Fe6Co5Ni, (10-10) film, about 10 Å thick ({211} on the underlying cubic axes), with Ru for the outermost Fe
functional: DFT (r2SCAN)
remark: doubtful: this method may have relaxed the cell to another structure than the given one
mean density of states in a window of roughly ±0.2 eV centred on E_F: 0.641 states/eV per atom
spin polarisation near the Fermi level: -55.52 %
max. atomic spin moment m_s: 3.096 Bohr magnetons

Ta2Ni3Al intermetallic [P6_3/mmc], (10-10) surface plane, film thickness 12.6 Å
functional: DFT (LDA)
mean density of states in a window of roughly ±0.2 eV centred on E_F: 1.329 states/eV per atom